We ran r2SCAN+rVV10//rev-vdW-DF2 on SiF3N(CH3)2* → N(CH3)2* + SiF3* on Ni-terminated δ-Ni2Si(100) (lattice parameters b < a < c) (remark: not checked against measurements) and found that its reaction energy (each species adsorbed separately) is -0.08 eV. We ran r2SCAN+rVV10 on the reaction [C2H5O]* + Hf(NMe2)4 → NMe2* + [C2H5O]Hf(NMe2)3 (Hf(NMe2)4 = tetrakis(dimethylamido)hafnium) at a full inhibitor layer of ethanol (bound by EtOH → C2H5O* + ½ H2; 4.7 per nm²) on pristine Cu(111) (cell footprint 1.48 nm²) (remark: not checked against measurements; the separated products may be too high) and found that its reaction energy (from the separated reactants to the separated products) is 0.18 eV. When the reaction HCO* → CO* + H* on Rh(211) is calculated with r2SCAN+rVV10//rev-vdW-DF2 (remark: not checked against measurements; the slab's lower magnetic state isn't used), the reaction energy (each species adsorbed separately) is -0.93 eV. When CH2C(CH2)CHO(ads) → CH2C(CH2)CO(ads) + H(ads) on the Ru(10-11) surface is calculated with rev-vdW-DF2 (remark: not checked against measurements), the reaction energy (each species adsorbed separately) is -0.17 eV. When the reaction [C2H3O2]* + Ru(dmbd)(CO)3 → [C2H3O2]Ru(dmbd)(CO)2* + CO (Ru(dmbd)(CO)3 = tricarbonyl(2,3-dimethylbutadiene)ruthenium) at a full inhibitor layer of acetic acid (bound by AcOH + NH2* → C2H3O2* + NH3; 4.3 per nm²) on amorphous Si3N4 surface with 4.3 NH2 nm⁻² and 4.3 NH nm⁻² (cell footprint 1.16 nm²) is calculated with optB88-vdW//r2SCAN+rVV10 (remark: not checked against measurements; a spectator ligand has slipped on or left its metal; its edge-sharing tetrahedra may be unusually reactive; one patch of a glass that a learned potential made; the slab has a lower form), the reaction energy (from the separated reactants to the separated products) is 1.04 eV. When the decomposition of SiBrCl2* into SiCl2* and Br* over Si/Ti-terminated TiSi2(131) in the C54 phase (lattice constants ordered a < b < c) is calculated with rev-vdW-DF2 (remark: not checked against measurements), the reaction energy (each species adsorbed separately) is -1.10 eV. We ran r2SCAN+rVV10//rev-vdW-DF2 on the reaction Al(CH3CH(CH2)CH3)2I* → Al(CH3CH(CH2)CH3)2* + I* on Al/Sc-terminated Al3Sc(111) (remark: this method puts whole depositions too far uphill; an adsorbate has partly split) and found that its reaction energy (each species adsorbed separately) is -0.21 eV. When the reaction [C5H15N2Si]* + Ru(tmm)(CO)3 → [C5H15N2Si]Ru(tmm)(CO)2* + CO (Ru(tmm)(CO)3 = tricarbonyl(trimethylenemethane)ruthenium) at a full inhibitor layer of tris(dimethylamino)(methyl)silane (bound by SiMe(NMe2)3 + H* → SiC5H15N2* + C2H7N; 1.4 per nm²), less one molecule per cell, on a-SiO2 with an OH site density of 4.1 sites/nm² (cell footprint 1.45 nm²) is calculated with ωB97M-V//r2SCAN+rVV10 (remark: not checked against measurements; one patch of a glass that a learned potential made; the slab has a lower form), the reaction energy (from the separated reactants to the adsorbed products) is 0.43 eV and the reaction energy (from the separated reactants to the separated products) is 0.70 eV. We ran optB88-vdW//rev-vdW-DF2 on CH2C(ads) → CHC(ads) + H(ads) on the Co(0001) surface (remark: not checked against measurements) and found that its reaction energy (each species adsorbed separately) is -0.10 eV. We ran optB88-vdW//rev-vdW-DF2 on the reaction Ta(CH2)* → Ta* + CH2* on Si-terminated TaSi2(10-12) (remark: this method puts whole depositions too far uphill; the surface itself rearranges) and found that its reaction energy (each species adsorbed separately) is 0.32 eV. We ran rev-vdW-DF2 on the decomposition of surface-bound Al(C2H5)Cl to surface-bound AlCl and C2H5 on aluminum-terminated RuAl(100) (remark: this method puts whole depositions too far uphill) and found that its reaction energy (each species adsorbed separately) is 0.27 eV. When the reaction Si-CH3 + HCl → Si-Cl + CH4 of one molecule with one Si-CH3 bond in hydrogenated a-SiCN containing 39 atom % H (Si36N22C28H54 supercell) (one bond selected for low ETS, r = 1.87 Å, θ(Si–C–X) = 111°/111°/112°, nearest neighbors of attacked Si: 1 N and 3 C, of leaving C: 3 H and 1 Si) is calculated with r2SCAN+rVV10 (remark: this method missed its lab check on reaction energies; the glass is a bond-switching model), the reaction energy (from the free gas and the empty glass, with the by-product removed to the gas, negative if favourable) is -1.32 eV. We ran RPBE//r2SCAN+rVV10 on the reaction O-H* + Zr(NMe2)4 → O-Zr(NMe2)3* + HNMe2 (first ligand exchange) on amorphous Ta2O5 surface bearing 4.7 OH groups per nm² (cell cross-section 1.27 nm² parallel to the surface) (remark: not checked against measurements; one patch of a glass that a learned potential made; other bonds change too) and found that its reaction energy (from the separated reactants to the separated products) is -0.58 eV and its desorption energy of the gaseous product is -0.49 eV. When the dissociation of adsorbed SiHCl3 into adsorbed SiCl3 and H on O-covered, Si-terminated tetragonal MoSi2(112) (12.1 O nm⁻²) (1.24 nm² of surface per periodic cell) is calculated with r2SCAN+rVV10//rev-vdW-DF2 (remark: not checked against measurements; the surface itself rearranges; the layer rearranges into a lower form than its reference; the layer has a lower arrangement that the search missed; may include a further rebuilding of the surface), the reaction energy (each species adsorbed separately) is -0.52 eV. We ran PBE0-D3(BJ) on r2SCAN+rVV10 geometries on the reaction Hf-O + H2O → Hf-OH + H-O of one molecule with one Hf-O bond in amorphous HfAl2O5 (mean over 3 typical bonds) (remark: the same calculation in r2SCAN+rVV10 missed its lab check on reaction energies; a learned potential made the glass; the search is unsure in glasses with a metal; many such bonds gave no path; at some sites the attacked bond doesn't fully break) and found that its reaction energy (from the free gas and the empty glass, negative if favourable) is 0.12 eV. When the reaction NH2* + H* → NH3(g) (recombinative desorption) at an adatom and the nearest rest atom (N-H and In-NH2) on (2×2) N-adatom reconstruction of InN(0001) (otherwise H-covered) (cell cross-section 1.30 nm² parallel to the surface) is calculated with rev-vdW-DF2//r2SCAN+rVV10 (remark: not checked against measurements; a structure isn't fully relaxed), the reaction energy (to the separated products) is 2.42 eV and the desorption energy of the gaseous product is 1.01 eV. When the reaction WCl3* → WCl2* + Cl* on Si-terminated tetragonal WSi2(112) is calculated with rev-vdW-DF2 (remark: this method puts whole depositions too far uphill), the reaction energy (each species adsorbed separately) is -0.40 eV. When HN(CH3)2(ads) → CH3NHCH2(ads) + H(ads) on the Mo(110) surface is calculated with RPBE//rev-vdW-DF2 (remark: not checked against measurements), the reaction energy (each species adsorbed separately) is -0.39 eV. When the reaction HfCl4 → HfCl3* + Cl* at a full inhibitor layer of hexafluoroacetylacetone (enol) (bound by Hhfac → C5HO2F6* + ½ H2; 2.0 per nm²) on pristine W(110) (cell footprint 1.48 nm²) is calculated with optB88-vdW//r2SCAN+rVV10 (remark: not checked against measurements), the reaction energy (from the separated reactants to the adsorbed products) is -1.23 eV. When the reaction [C6H5S]* + Hf(NMe2)4 → NMe2* + [C6H5S]Hf(NMe2)3 (Hf(NMe2)4 = tetrakis(dimethylamido)hafnium) at a full inhibitor layer of benzenethiol (bound by PhSH + OH* → C6H5S* + H2O; 4.2 per nm²), less one molecule per cell, on a-HfO2 with an OH site density of 6.7 sites/nm² (cell footprint 1.19 nm²) is calculated with ωB97M-V//r2SCAN+rVV10 (remark: not checked against measurements; one patch of a glass that a learned potential made), the reaction energy (from the separated reactants to the adsorbed products) is -0.86 eV. We ran rev-vdW-DF2//r2SCAN+rVV10 on the reaction N (adatom) + P (top layer) → N (top layer) + P (adatom) (an adatom's exchange into the top layer) on clean InP(110) surface (cell cross-section 1.47 nm² parallel to the surface) (remark: not checked against measurements) and found that its reaction energy is 0.38 eV. We ran r2SCAN+rVV10 on the reaction [C5H7O2]* + MoCl5 → Cl* + [C5H7O2]MoCl4* at a full inhibitor layer of acetylacetone (enol) (bound by Hacac + OH* → C5H7O2* + H2O; 3.0 per nm²), less one molecule per cell, on hydroxylated m-ZrO2(-111) slab carrying 4.5 bridging OH per nm² (cell footprint 1.33 nm²) (remark: not checked against measurements; other bonds change too; the reference layer relaxed to a lower form) and found that its reaction energy (from the separated reactants to the adsorbed products) is -0.07 eV. When the reaction N-H* + HfCl4 → N-HfCl3* + HCl on (111) face of TiN with a complete NH adlayer in the bulk-continuation nitrogen sites (cell footprint 0.93 nm²) is calculated with rev-vdW-DF2//r2SCAN+rVV10 (remark: not checked against measurements), the reaction energy (from the separated reactants to the adsorbed products) is -1.44 eV, the reaction energy (from the separated reactants to the separated products) is -1.04 eV and the desorption energy of the gaseous product is 0.40 eV. We ran rev-vdW-DF2 on the reaction PtO(acac)* → Pt(acac)* + O* on Pt(111) (acac: acetylacetonate) (remark: this method puts whole depositions too far uphill) and found that its reaction energy (each species adsorbed separately) is -0.07 eV.